ErCoSi (Pnma) / r2SCAN meta-GGA / max. spin moment in a sphere (excl. 4f moments): 0.96 μ_B / average spin splitting in the highest 1 eV of occupied states: 0.043 eV / avg. spin splitting (CBM to CBM + 1 eV): 0.060 eV / highest degree of spin polarisation of an electric current: 17 % / energy of the lowest competing magnetic order relative to the lowest altermagnetic order: 14 meV per magnetic atom